Simulation summary

r2SCAN+U gives CuNbO3F (P-1) a spin-spiral energy gain over the lowest collinear state of 0.0 meV per magnetic atom, a deviation from collinearity of the nearest mutually rotated spins in the spin spiral of 0.00 ° and a twist rate of the spin spiral of 0 ° per nm.